wurtzite beryllium sulphide (P6₃mc, #186), at 16 GPa by HSE12s → calculated bandgap 4.1 eV; vs experiment: BeS (F-43m) at ambient pressure: band gap 5.5 eV
Al2NP (R3m) by N12 → calculated bandgap 0.0 eV
cubic MgY₃S (Pm3̄m, #221) by HSE06 → calculated bandgap 0.0 eV
cubic BaMg₄La (F4̄3m, #216) by HSE06 → calculated bandgap 0.0 eV
L21 Fe₂MnGa by HSE12s (remark: not the ground state) → calculated bandgap 0.0 eV
tetragonal NaLiAg₂HfS₄ (P4̄2m, #111) by DSH → calculated bandgap 3.8 eV
orthorhombic HfTi₂Si₆ (C222, #21) by HSE06 → calculated bandgap 0.0 eV
orthorhombic Au₂CdGeSe₂Te₂ (Fmm2, #42) by r2SCAN+rVV10 → calculated bandgap 0.0 eV